CsNpTe2Cl (space group P21/m) by r2SCAN+rVV10 -> electron effective mass m_n* (density of states) 8.7 m_e, 300 K effective density of conduction-band states N_C 6.4e+20 cm^-3, energy of the next same-spin conduction band above the lowest conduction band 0.05 eV, hole effective mass m_h* 3.1 m_e, valence-band density-of-states effective mass 5.1 m_e, N_V (300 K) 2.9e+20 cm^-3
Li2Zr(PO4)2 (space group P-3) by r2SCAN meta-GGA -> electron effective mass m_n* (density of states) 22 m_e, 300 K effective density of conduction-band states N_C 2.5e+21 cm^-3, energy separation to the next conduction band 0.00 eV, hole effective mass m_h* 6.4 m_e, valence-band density-of-states effective mass 8.7 m_e, N_V (300 K) 6.5e+20 cm^-3
Tb6RhBr10 (space group P-1) by r2SCAN+rVV10 -> electron effective mass m_n* (density of states) 4.5 m_e, 300 K effective density of conduction-band states N_C 2.4e+20 cm^-3, energy of the next same-spin conduction band above the lowest conduction band 0.53 eV, energy separation to the opposite-spin conduction band minimum 0.60 eV, hole effective mass m_h* 1.2 m_e, valence-band density-of-states effective mass 1.5 m_e
Li2Ge2O5 (lithium digermanate) (space group Ccc2) by r2SCAN meta-GGA -> electron effective mass m_n* (density of states) 0.52 m_e, 300 K effective density of conduction-band states N_C 9.3e+18 cm^-3, energy separation to the next conduction band 2.06 eV, hole effective mass m_h* 4.6 m_e, valence-band density-of-states effective mass 5.2 m_e, N_V (300 K) 3e+20 cm^-3
K4MgU3N8 (space group R-3m) by r2SCAN meta-GGA -> electron effective mass m_n* (density of states) 2.5 m_e, 300 K effective density of conduction-band states N_C 1e+20 cm^-3, energy separation to the next conduction band 0.32 eV, hole effective mass m_h* 5.2 m_e, valence-band density-of-states effective mass 13 m_e, N_V (300 K) 1.1e+21 cm^-3
Na3FePd2O6 (space group P-1) by r2SCAN+U -> electron effective mass m_n* (density of states) 5.5 m_e, 300 K effective density of conduction-band states N_C 3.2e+20 cm^-3, energy of the next same-spin conduction band above the lowest conduction band 0.01 eV, hole effective mass m_h* 4.1 m_e, valence-band density-of-states effective mass 7.6 m_e, N_V (300 K) 5.3e+20 cm^-3
Rb2ZrBr4Cl2 (space group I4/mmm) by r2SCAN+rVV10 -> electron effective mass m_n* (density of states) 4.1 m_e, 300 K effective density of conduction-band states N_C 2.1e+20 cm^-3, energy separation to the next conduction band 0.08 eV, hole effective mass m_h* 1.2 m_e, valence-band density-of-states effective mass 2.5 m_e, N_V (300 K) 1e+20 cm^-3
Li2CrP2O7 (space group P21) by r2SCAN+U -> electron effective mass m_n* (density of states) 4.5 m_e, 300 K effective density of conduction-band states N_C 2.4e+20 cm^-3, energy of the next same-spin conduction band above the lowest conduction band 0.10 eV, energy separation to the opposite-spin conduction band minimum 0.75 eV, hole effective mass m_h* 10 m_e, valence-band density-of-states effective mass 7.0 m_e